Simulation summary

At the r2SCAN with HSE06 band edges level, W on Ga's site in luzonite Ga3AlAs4 (space group P-43m) (an ordered alloy) (remark: spin-orbit coupling matters here, and is left out; less sure for a partly filled d or f shell) shows a transition level above valence band (+1/0) of 0.98 eV, a transition level below conduction band (+1/0) of 0.69 eV, a transition level above valence band (0/-1) of 1.51 eV and a transition level below conduction band (0/-1) of 0.16 eV. At the PBEsol on r2SCAN geometries level, Ag on V's site in V2N (space group P-31m) (rich limits set by the pure elements or spontaneous vacancies, ignoring other compounds) (remark: not checked against measurements) shows a solution energy (V-rich, Ag from bulk Ag) of 4.31 eV and a solution energy (N-rich, Ag from bulk Ag) of 2.62 eV. At the DFT-r2SCAN level, a Ga atom (with a share of the trapped electrons; neighbours O at 1.87, 1.99, 2.02 and 2.02 Å; nearest metal In at 2.96 Å; 1.79 Å from the defect) at an O vacancy (charge 0; the missing O was bonded to 3 In and 1 Ga; nearest metals Ga at 1.8 Å, In at 2.0 Å, In at 2.0 Å, In at 2.8 Å and In at 3.6 Å) in amorphous In-Ga oxide (In:Ga = 1:2) (remark: a learned potential made the glass) shows a gain of s electrons in the atom's sphere (relative to the same atom without the defect) of 0.06. According to DFT-HSE06, a P_Si center in zircon (ZrSiO4) (net spin 1 μB at charge -2 and 0 μB at charge -3, in a metastable form at charge -3) (remark: one charge is never the lowest (negative U)) has a transition level above valence band (-2/-3) of 6.15 eV and a transition level below conduction band (-2/-3) of 0.31 eV. According to DD-r2SCAN, the C_Si–V_O complex in α-quartz silicon dioxide (space group No. 154) (net spin 0 μB at charge +2 and 1 μB at charge +1, in a metastable form at charge +1) (remark: one charge is never the lowest (negative U); an unsure charge correction) has a transition level above valence band (+2/+1) of 6.03 eV and a transition level below conduction band (+2/+1) of 4.55 eV. At the HSE06-D3(BJ) on r2SCAN+rVV10 geometries level, a bilayer of GaSe-type GaInS2 (S-Ga-In-S from the bottom) on GaSe in AbbA AbbA stacking (sites lettered from the bottom, anions in capitals, strained to a common lattice) (remark: not checked against measurements) shows an electrostatic potential step (vacuum above minus below) of -375.8 mV. At the TASK on r2SCAN geometries level, F-43m AlP containing 3.8×10²⁰ cm⁻³ of Sn_Al defects (1.56% of Al sites) (periodic array of neutral dopants, at the undoped r2SCAN lattice, no spin-orbit coupling) (remark: not checked against measurements) shows a Fermi level above the conduction band edge (undoped host with as many electrons in jellium) of 0.247 eV. At the optB88-vdW//rev-vdW-DF2 level, the reaction PtF2* → PtF* + F* on Pt(111) (remark: the same calculation in rev-vdW-DF2 missed its lab check) shows an activation barrier from the adsorbed reactant of 0.30 eV.